First-principles data

compound  space group  method  result
AuCu₂Sn  Ama2, orthorhombic  PET-OMAD-S (machine-learned potential)  softest optical mode frequency at q = 0 (negative if unstable) 49.82 1/cm
CaHfSi₂  Amm2, orthorhombic  LDA  softest optical mode frequency at q = 0 (negative if unstable) 162.7 1/cm
CoPdSi₂  P2₁, monoclinic  MACE-MPA-0 (machine-learned potential)  softest optical mode frequency at q = 0 (negative if unstable) 81.58 1/cm
CoAgAl₂  P4/mmm, tetragonal  MACE-MPA-0 (machine-learned potential)  softest optical mode frequency at q = 0 (negative if unstable) 83.70 1/cm
MoSi₃C₄  P3m1, trigonal  GGA-PBE  softest optical mode frequency at q = 0 (negative if unstable) 115.0 1/cm
Zn₅Se₂Te₃  R3m, rhombohedral  PET-MAD-S 1.6 (machine-learned potential)  softest optical mode frequency at q = 0 (negative if unstable) 34.12 1/cm
Ta2WMo2  Fmmm  EAM (force field)  softest optical mode frequency at q = 0 (negative if unstable) 66.16 1/cm
InCu₃O₂  R3̄m, rhombohedral  GGA-PBEsol  softest optical mode frequency at q = 0 (negative if unstable) 75.15 1/cm
InGaS2  Pmn21  GGA-PBEsol  softest optical mode frequency at q = 0 (negative if unstable) 49.08 1/cm
CsKF₂  P4/mmm, tetragonal  GGA-PBEsol  softest optical mode frequency at q = 0 (negative if unstable) 10.56 1/cm
InAl₄Sb₅  R3m, rhombohedral  GGA-PBE  softest optical mode frequency at q = 0 (negative if unstable) 30.96 1/cm
Li₂NbBiO₆  R3̄, rhombohedral  GGA-PBEsol  softest optical mode frequency at q = 0 (negative if unstable) 127.3 1/cm; orientationally averaged electronic relative permittivity ε_r,∞ 6.574; static refractive index n(0) averaged over directions 2.564